First-principles data

Compound; System; Theory; Remark; ⁶⁷Zn quadrupolar coupling constant C_Q [MHz]
reduced-density amorphous InGaZnO4 (ρ = 5.24 g cm⁻³); "Zn atom (bonded to 4 O; 2.60 Å from the defect) at interstitial H (charge +1; as a hydroxyl; nearest metals Zn at 2.5 Å, Zn at 2.6 Å, Zn at 2.6 Å, In at 2.7 Å and In at 3.2 Å)"; HSE06 on r2SCAN geometries; "such values missed their lab check; a learned potential made the glass; includes a lasting rearrangement of the glass; the sign means little, as η is near 1"; -12.1